At the HSE06 hybrid DFT level, orthorhombic LaAuS2 (space group Pmma, #51) shows a bulk modulus K of 51 GPa.
At the r2SCAN meta-GGA level, BaCaSbF (space group P4/nmm) shows an electron band mass of 0.74 m_0.
At the r2SCAN meta-GGA level, rhombohedral Ga7P3As3Sb (space group R3m, #160) (+2.4% uniaxial strain along [0001]) shows an average lateral strain of -0.389 %.
According to GW (G0W0 from HSE06), AgCd2InS4 (space group I-42m) (at 1.5 GPa) has a calculated band-gap energy of 2.0 eV.